Calculated properties

* Cu(CO)(HSO4) (space group P21/c): r2SCAN+rVV10 distance to the next valence band 0.00 eV